DFT results

Q: What does r2SCAN+rVV10 give for InPaO4 (P2/c)?
A: The ΔEf is -3.06 eV per atom.

Q: What does r²SCAN give for ReCl6 (Fm-3m)?
A: The ΔEf is -0.70 eV per atom.

Task: estimate the r²SCAN result for double perovskite Ba2LuIrO6.
Answer: ΔEf -2.63 eV per atom

Q: What does r2SCAN+U give for SrCaFeNbO6 (F-43m)?
A: The ΔEf is -2.89 eV per atom.

Q: What does GGA-PBE give for SrCuF4 (I4/mcm)?
A: The ΔEf is -2.74 eV per atom.

Q: What does r²SCAN give for Lu3Co4B14 (Cmmm)?
A: The ΔEf is -0.52 eV per atom.

Q: What does r²SCAN give for CaY3N3 (Pm-3m)?
A: The ΔEf is -1.35 eV per atom.

Task: estimate the r2SCAN+U result for K3NiF6 (R-3m).
Answer: ΔEf -2.61 eV per atom

Task: estimate the r²SCAN result for Li3V3O8 (C2).
Answer: ΔEf -2.52 eV per atom

Q: What does r2SCAN+rVV10 give for SnNb3S6 (P6322)?
A: The ΔEf is -1.19 eV per atom.

Task: estimate the r²SCAN result for Ru2VIn (Fm-3m).
Answer: ΔEf -0.23 eV per atom

Q: What does r2SCAN+rVV10 give for Na3GeSe3 (P21/c)?
A: The ΔEf is -1.02 eV per atom.

Task: estimate the r2SCAN+rVV10 result for HfBr4 (P2/c).
Answer: ΔEf -1.57 eV per atom
In the lab, HfBr4 (cubic, Pa-3) shows a formation enthalpy of -766.1 kJ/mol (298 K).

Task: estimate the HSE06 result for MgMn2As2 (P-3m1).
Answer: ΔEf -0.59 eV per atom

Task: estimate the r2SCAN+rVV10 result for BaSrLaI7 (C2/m).
Answer: ΔEf -1.84 eV per atom

Q: What does GGA-PBE give for Na13Zn4As3 (P-6m2)?
A: The ΔEf is -0.20 eV per atom.

Q: What does HSEsol give for K2Se2 (P-62m)?
A: The ΔEf is -1.05 eV per atom.

Task: estimate the r2SCAN+rVV10 result for CsTl3(CO3)Cl2 (Pm).
Answer: ΔEf -1.41 eV per atom

Q: What does r²SCAN give for LaPtCd2 (Cmcm)?
A: The ΔEf is -0.76 eV per atom.

Task: estimate the r2SCAN+rVV10 result for CsPd2F5 (Imma).
Answer: ΔEf -1.90 eV per atom

Q: What does r²SCAN give for La2Be3N2 (Cmmm)?
A: The ΔEf is -0.88 eV per atom.

Q: What does r²SCAN give for Y4Ni4Si7 (Cmcm)?
A: The ΔEf is -0.87 eV per atom.

Q: What does r²SCAN give for Li3ZnScS4 (Pm)?
A: The ΔEf is -1.55 eV per atom.

Q: What does r²SCAN give for W3FeB3 (Cmcm) (no spin)?
A: The ΔEf is -0.35 eV per atom.

Q: What does r²SCAN give for FeRuO3F2 (Amm2)?
A: The ΔEf is -1.60 eV per atom.

Task: estimate the r²SCAN result for KCrIrAs2 (I-4m2).
Answer: ΔEf -0.50 eV per atom

Task: estimate the r2SCAN+U+rVV10 result for Ra2CrWO6 (C2/m).
Answer: ΔEf -2.69 eV per atom

Task: estimate the r2SCAN+rVV10 result for Te2I (Pmmm).
Answer: ΔEf 0.04 eV per atom

Q: What does GGA-PBE give for CuRh2O4 (Fd-3m)?
A: The ΔEf is -0.66 eV per atom.

Q: What does r²SCAN give for NaAuSb (Pmmn)?
A: The ΔEf is -0.39 eV per atom.

Q: What does GGA-PBE give for BaSrCa2Sn2 (Pmn21)?
A: The ΔEf is -0.68 eV per atom.

Task: estimate the r2SCAN+rVV10 result for KNaAu2O4 (P-1).
Answer: ΔEf -0.90 eV per atom